Computed values

| formula | symmetry | method | remark | highest phonon wavenumber at q = 0 (without LO–TO splitting) [cm⁻¹] |
|---|---|---|---|---|
| Sc₃SnC | No. 221 | r²SCAN | without LO-TO splitting | 502 |